Within HSE06+BSE, C2H4O2SSe [Pc] (-1% uniaxial strain along [010]) is found to have a binding energy of the lowest direct exciton of 1.966 eV and a refractive index at 589 nm with excitons of 1.881. Fr2HfF6 [P-3m1] was studied in HSE06+BSE, where its binding energy of the lowest direct exciton equals 2.729 eV, its energy of the lowest bright exciton equals 6.511 eV and its refractive index at 589 nm with excitons equals 1.572.